Computed values

PET-OMat-S (machine-learned potential) run on Pd2Pb in P63/mmc finished: volume per atom = 19 Å³ per atom
PBEsol run on potassium tetrachloroplumbate(II) in C2/m, under biaxial strain of -0.8% in the (001) plane finished: volume per atom = 30 Å³ per atom